r2SCAN run on V_O near the a-Al₂O₃/a-InGaZn₄O₇ interface, a-Al₂O₃ side, 0.1 Å from interface 1, local coordination 2 Al + 2 Zn (remark: one site in one model; one charge is only metastable; a nearby site is lower; a lower state of another sort isn't counted; not converged with the cell's size; a lower structure may be missing; the same calculation in HSE06 missed its lab check) finished: (+2/+1) charge transition level above the VBM of amorphous InGaZn₄O₇ = 2.27 eV, (+2/0) charge transition level above the VBM of amorphous InGaZn₄O₇ = 1.81 eV